compound  space group  theory  remark  energy of mixing from ZnGeAs2 and MgGeAs2 in the Pna21 structure [meV/atom]
MgZnGe2As4  Pc  rev-vdW-DF2  doubtful: it includes the strain energy of another functional's geometry  6.500